Computed values

Formula	Symmetry	Case	Method	Remark	Formation enthalpy [eV per atom]
AuBiOS	Cmme	-	HSE06	-	-0.57
W4MoS6Te4	Cm	2D sheet, number of layers: 1	PET-MAD-S 1.6+D3(BJ) (machine-learned potential)	-	-0.56
Li12Bi3Sb	Imm2	-	PBEsol	-	-0.57
Au4In3Sb	Pmm2	-	BLYP	-	-0.20
Pd4Cu3In2	C2/m	-	PET-MAD-S 1.6 (machine-learned potential)	-	-0.34
CoPt5Ni6	Immm	-	r2SCAN	-	-0.11
Sb2Te5	C2/m	-	rev-vdW-DF2	-	0.03
Ta3Nb3W4Mo4	Cmmm	-	PET-MAD-S 1.6 (machine-learned potential)	-	-0.04
WMo2S5Te	Cm	-	rVV10	-	-0.79
LaSeS	Cm	-	HSE06	-	-1.97
Mg3Cd2HgTe6	Cm	-	HSE06	-	-0.75
Y2ScTe2	P4/mbm	-	MACE-MPA-0 (machine-learned potential)	-	-1.01
InNiO3	Pnma	-	HSE06	doubtful: it includes the strain energy of another functional's geometry	-1.25
Cs2BaZnCdS4	Cm	-	PET-OMat-S (machine-learned potential)	-	-1.19
Sn4Te3Se	Pm-3m	-	LDA	-	-0.32
CoPt2Cu4	Immm	-	MACE-MPA-0 (machine-learned potential)	-	-0.04
MgHg2Zn2Te5	Imm2	-	HSE06	-	-0.55
CrIr5	Cmmm	-	MACE-MPA-0 (machine-learned potential)	-	-0.13
Hf2Zr3C2N3	I4/mmm	-	N12	doubtful: it includes the strain energy of another functional's geometry	-1.42
Cs6Ag3AuI2	C2	-	r2SCAN	-	-0.60
NbSn2	I4/mcm	-	LDA	doubtful: it includes the strain energy of another functional's geometry	-0.15
Sc4FeTe	C2/c	-	PBEsol	-	-0.51
Ca3LaGe2	Pmc21	-	HSE06	doubtful: it includes the strain energy of another functional's geometry	-0.63
Sc2Pd3Au4	C2/m	-	BLYP	doubtful: it includes the strain energy of another functional's geometry	-0.64